Calculated properties

GeHfZr (space group P4/nmm, no. 129) by PET-OMAD-S (machine-learned potential) (remark: without LO-TO splitting) => highest phonon wavenumber at q = 0 (without LO–TO splitting) 273 cm⁻¹
AlCo5 (space group Cmmm, no. 65) by MACE-MPA-0 (machine-learned potential) (remark: without LO-TO splitting) => highest phonon wavenumber at q = 0 (without LO–TO splitting) 298 cm⁻¹
CdZn3O4 (space group R3m), -2.4% biaxial strain in the (11-20) plane, other dimensions held by HSE06 (remark: without LO-TO splitting) => highest phonon wavenumber at q = 0 (without LO–TO splitting) 628 cm⁻¹
In4N5Sc (space group I4/m, no. 87) by PET-MAD-S 1.6 (machine-learned potential) (remark: without LO-TO splitting) => highest phonon wavenumber at q = 0 (without LO–TO splitting) 510 cm⁻¹